Simulation summary

- bixbyite diindium trioxide [Ia-3, no. 206], point defect Ni_In, S6-symmetric In site, charge +1: PBEsol (partly with r2SCAN force constants) + T-matrix (remark: not checked against measurements; the defect's scattering is probably a little low; a charged defect's resonance can depend on the cell's size; the change in the bonds probably reaches beyond the atoms calculated) lowest phonon scattering resonance frequency (sharp or broad) from phase-shift analysis 4.6 THz
- baddeleyite (zirconium(IV) oxide), O vacancy, threefold O site, neutral: r2SCAN + T-matrix (remark: not checked against measurements; the change in the bonds probably reaches beyond the atoms calculated; the host's anharmonic force constants fit less well than usual; a lower structure may have been missed; this charge state may not be the stable one) lowest phonon scattering resonance frequency (sharp or broad) from phase-shift analysis 6.8 THz
- aluminium nitride, point defect Ta_Al, neutral, 2 unpaired electrons: HSE06 (partly with r2SCAN force constants) + T-matrix (remark: not checked against measurements; leaves out scattering by the defect's spin or reorientation) lowest phonon scattering resonance frequency (sharp or broad) from phase-shift analysis 2.9 THz
- 4H-carborundum, point defect Ru_Si, 4H polytype, hexagonal (h) Si site, neutral: PBEsol (partly with r2SCAN force constants) + T-matrix (remark: not checked against measurements; from a small supercell, whose images affect the defect strongly) lowest phonon scattering resonance frequency (sharp or broad) from phase-shift analysis 4.1 THz
- diamond (carbon), point defect Co_i, charge -1: HSE06 (partly with r2SCAN force constants) + T-matrix (remark: not checked against measurements; from a small supercell, whose images affect the defect strongly) lowest phonon scattering resonance frequency (sharp or broad) from phase-shift analysis 6.0 THz
- MgO [Fm-3m], C on Mg's site, charge -2, 2 unpaired electrons, C relaxed off the site, like an interstitial beside a vacancy: PBEsol (partly with r2SCAN force constants) + T-matrix (remark: not checked against measurements; the defect's scattering is probably a little low; a charged defect's resonance can depend on the cell's size; leaves out scattering by the defect's spin or reorientation) lowest phonon scattering resonance frequency (sharp or broad) from phase-shift analysis 2.7 THz